Computed values

We ran r2SCAN meta-GGA on luzonite Ga0.75Al0.25As (space group P-43m) and found that its Fröhlich effective mass for holes is 0.43 m_0 and its Frohlich mass (electron) is 0.079 m_0.

We ran r2SCAN meta-GGA on PtGeSe (space group Pca21) and found that its Fröhlich effective mass for holes is 0.34 m_0 and its Frohlich mass (electron) is 0.18 m_0.

When ordered GaSb0.125As0.875 (space group F-43m) is calculated with r2SCAN meta-GGA, the Fröhlich effective mass for holes is 0.33 m_0 and the Frohlich mass (electron) is 0.042 m_0.

When beta-GaAlO3 is calculated with r2SCAN meta-GGA, the Fröhlich effective mass for holes is 4.0 m_0 and the Frohlich mass (electron) is 0.35 m_0.

We ran r2SCAN meta-GGA on Sc2TiO5 (space group Cmc21) and found that its Fröhlich effective mass for holes is 2.1 m_0 and its Frohlich mass (electron) is 4.5 m_0.

When Sr2CaO3 (space group P-3m1) is calculated with r2SCAN meta-GGA, the Fröhlich effective mass for holes is 1.7 m_0 and the Frohlich mass (electron) is 0.57 m_0.

We ran r2SCAN meta-GGA on CsMgAs (space group P4/nmm) and found that its Fröhlich effective mass for holes is 1.1 m_0 and its Frohlich mass (electron) is 0.46 m_0.

When B6As (space group R-3m) is calculated with r2SCAN meta-GGA, the Fröhlich effective mass for holes is 0.61 m_0 and the Frohlich mass (electron) is 0.39 m_0.

When cinnabar (HgS) (space group P3221) is calculated with r2SCAN meta-GGA, the Fröhlich effective mass for holes is 1.4 m_0 and the Frohlich mass (electron) is 0.59 m_0.

We ran r2SCAN meta-GGA on BaCaGa4O8 (space group Imm2) and found that its Fröhlich effective mass for holes is 2.7 m_0 and its Frohlich mass (electron) is 0.37 m_0.

We ran r2SCAN meta-GGA on α-AlF3 and found that its Fröhlich effective mass for holes is 5.5 m_0 and its Frohlich mass (electron) is 0.55 m_0.

We ran r2SCAN meta-GGA on 2H-MoTe2 (space group P63/mmc) and found that its Fröhlich effective mass for holes is 1.4 m_0 and its Frohlich mass (electron) is 0.54 m_0.

We ran r2SCAN meta-GGA on AgCuGa2Se4 (space group I-4) and found that its Fröhlich effective mass for holes is 0.47 m_0 and its Frohlich mass (electron) is 0.082 m_0.

When CdI2-type HfS2 is calculated with r2SCAN meta-GGA, the Fröhlich effective mass for holes is 1.2 m_0 and the Frohlich mass (electron) is 0.83 m_0.

When VOF3 (space group P21/c) is calculated with r2SCAN meta-GGA, the Fröhlich effective mass for holes is 14 m_0 and the Frohlich mass (electron) is 22 m_0.

We ran r2SCAN meta-GGA on WSeS (space group P-3m1) and found that its Fröhlich effective mass for holes is 0.80 m_0 and its Frohlich mass (electron) is 0.55 m_0.

When CaB4O7 (space group Pmn21) is calculated with r2SCAN meta-GGA, the Fröhlich effective mass for holes is 4.5 m_0 and the Frohlich mass (electron) is 2.1 m_0.

When Al11O15N (space group P1) is calculated with r2SCAN meta-GGA, the Fröhlich effective mass for holes is 4.7 m_0 and the Frohlich mass (electron) is 0.40 m_0.

When CaZn2As2 (space group P-3m1) is calculated with r2SCAN meta-GGA, the Fröhlich effective mass for holes is 0.29 m_0 and the Frohlich mass (electron) is 0.25 m_0.

When Ba3SbP (space group P21/c) is calculated with r2SCAN meta-GGA, the Fröhlich effective mass for holes is 4.0 m_0 and the Frohlich mass (electron) is 1.1 m_0.

We ran r2SCAN meta-GGA on wolframite-type GaTaO4 and found that its Fröhlich effective mass for holes is 2.8 m_0 and its Frohlich mass (electron) is 1.0 m_0.

When Ca2SeS (space group R-3m) is calculated with r2SCAN meta-GGA, the Fröhlich effective mass for holes is 0.65 m_0 and the Frohlich mass (electron) is 0.46 m_0.

We ran r2SCAN meta-GGA on Cu6Zn3As4S12 (space group R3) and found that its Fröhlich effective mass for holes is 0.69 m_0 and its Frohlich mass (electron) is 0.64 m_0.

When ceria (CeO2) is calculated with r2SCAN meta-GGA, the Fröhlich effective mass for holes is 1.5 m_0 and the Frohlich mass (electron) is 5.6 m_0.

We ran r2SCAN meta-GGA on AuInSe2 (space group P-421m) and found that its Fröhlich effective mass for holes is 1.6 m_0 and its Frohlich mass (electron) is 0.61 m_0.

We ran r2SCAN meta-GGA on BaCa2MgSi2O8 (space group P-3) and found that its Fröhlich effective mass for holes is 5.9 m_0 and its Frohlich mass (electron) is 0.43 m_0.

When ordered AlSb0.5As0.5 (space group I-42d) is calculated with r2SCAN meta-GGA, the Fröhlich effective mass for holes is 0.57 m_0 and the Frohlich mass (electron) is 0.38 m_0.

We ran r2SCAN meta-GGA on BeAs2 (space group C2/c) and found that its Fröhlich effective mass for holes is 0.29 m_0 and its Frohlich mass (electron) is 0.49 m_0.

When ordered ZnTe0.25Se0.75 (space group P-43m) is calculated with r2SCAN meta-GGA, the Fröhlich effective mass for holes is 0.59 m_0 and the Frohlich mass (electron) is 0.13 m_0.

When zincblende GaP is calculated with r2SCAN meta-GGA, the Fröhlich effective mass for holes is 0.45 m_0 and the Frohlich mass (electron) is 0.35 m_0.

We ran r2SCAN meta-GGA on LiAlP2S6 (space group C2/c) and found that its Fröhlich effective mass for holes is 2.0 m_0 and its Frohlich mass (electron) is 1.3 m_0.

When CeHf3O8 (space group P1) is calculated with r2SCAN meta-GGA, the Fröhlich effective mass for holes is 2.9 m_0.